Simulation summary

crystal  system  method  remark  result
Zn_W substitutional defect in amorphous WN  mean over sites  PBEsol on r2SCAN geometries  not checked against measurements; a learned potential made the glass  energy of substitution with Zn and W chemical potentials taken from the bulk elements 1.25 eV
substitutional W at the Si site 3.8 Å below the Co/Si-terminated CoSi2(110) surface  -  RPBE on rescaled rev-vdW-DF2 geometries  the same calculation in rev-vdW-DF2 missed its lab check on pure metals  energy to replace one silicon atom with tungsten using the elemental solids as reservoirs 0.99 eV
single P dopant replacing a host atom 2.1 Å under the Mo(110) surface  -  RPBE on rescaled rev-vdW-DF2 geometries  the same calculation in rev-vdW-DF2 missed its lab check on pure metals  E_subst for P replacing Mo, with μ(P) = E(PH3, gas) − (3/2)E(H2, gas) and μ(Mo) = E(solid Mo) per atom 0.40 eV; seg. energy (ref. like site at depth 4.4 Å, negative favors this site) 0.10 eV
Br replacing one Rh atom at a depth of 3.3 Å in Si-terminated RhSi(011) (MnP structure)  axes b < a < c  rev-vdW-DF2  this method missed its lab check on pure metals; a whole plane shifted sideways, so it may depend on the slab's size; metastable, as a structure with a displaced host atom lies lower  formation energy of substitutional Br on the Rh site relative to HBr(g) − 1/2 H2(g) and Rh(s) 4.59 eV
one Zn solute atom at a substitutional site 4.0 Å under the FM Ni(111) surface  -  RPBE on rescaled rev-vdW-DF2 geometries  the same calculation in rev-vdW-DF2 missed its lab check on pure metals  ΔE for host + Zn(s) → host with Zn replacing one Ni + Ni(s, ferromagnetic) -0.34 eV
Ge substituting for one Nb atom at a depth of 4.1 Å in Si-terminated NbSi2(10-12)  -  BEEF-vdW on rescaled rev-vdW-DF2 geometries  the same calculation in rev-vdW-DF2 missed its lab check on pure metals  energy to replace one niobium atom with germanium using the elemental solids as reservoirs 4.48 eV
one Pt dopant at a first-layer Pd lattice site of the Pd(111) slab  -  r2SCAN+rVV10 on rescaled rev-vdW-DF2 geometries  the same calculation in rev-vdW-DF2 missed its lab check on pure metals  energy to replace one palladium atom with platinum using the elemental solids as reservoirs -0.04 eV; seg. energy (ref. like site at depth 4.5 Å, negative favors this site) 0.08 eV
O in place of one Ti atom 2.2 Å below the TiN(100) surface  O relaxes off the site  BEEF-vdW on rescaled rev-vdW-DF2 geometries  the same calculation in rev-vdW-DF2 missed its lab check on pure metals; run without spin, though it may be magnetic  reaction energy for substituting O for Ti, consuming H2O(g) and releasing H2(g) and Ti(s) 5.01 eV
Y_Ti substitutional defect in amorphous TiN  mean over sites  r2SCAN  not checked against measurements; a learned potential made the glass  energy of substitution with Y and Ti chemical potentials taken from the bulk elements 0.46 eV
single B dopant replacing a host atom 1.2 Å under the Cu(110) surface  B relaxes off the site  RPBE on rescaled rev-vdW-DF2 geometries  the same calculation in rev-vdW-DF2 missed its lab check on pure metals; a whole plane shifted sideways, so it may depend on the slab's size  E_subst for B replacing Cu, with μ(B) = E(BH3, gas) − (3/2)E(H2, gas) and μ(Cu) = E(solid Cu) per atom 0.54 eV
single Mo dopant replacing a host atom 0.3 Å under the Ru(10-11) surface  -  BEEF-vdW on rescaled rev-vdW-DF2 geometries  the same calculation in rev-vdW-DF2 missed its lab check on pure metals  energy to replace one ruthenium atom with molybdenum using the elemental solids as reservoirs -0.06 eV; seg. energy (ref. like site at depth 4.4 Å, negative favors this site) 0.22 eV
Ga substituting for one Ti atom at a depth of 4.0 Å in Al-terminated Al3Ti(110)  -  rev-vdW-DF2  this method missed its lab check on pure metals  E_subst for Ga replacing Ti, with μ(Ga) = E(GaH3, gas) − (3/2)E(H2, gas) and μ(Ti) = E(solid Ti) per atom 0.26 eV